LaSbTe in P4/nmm by SevenNet-0 (machine-learned potential) => formation enthalpy -1.30 eV atom⁻¹
Si2CGe in R3m by PBE+D3(BJ) => formation enthalpy 0.38 eV atom⁻¹